{"formula": "(100)-oriented anatase TiO2/HfO2 superlattice", "case": "2 and 2 cation planes in turn, stress-free, space group Pmna, the ideal anatase cell's axes", "xc": "LDA", "remark": "the same calculation in r2SCAN+rVV10 missed its lab check; functionals give different space groups", "soft-mode frequency along the a axis [1/cm]": 239, "soft TO mode frequency for E ∥ b [1/cm]": 68, "soft-mode frequency ω_s in the c direction [1/cm]": 283, "soft-mode dielectric strength normalised to the sum over all polar phonons (E ∥ a)": 0.44, "proportion of the ionic dielectric response along b arising from the soft phonon": 0.36, "fractional soft-mode contribution to ε_ion along c": 0.65}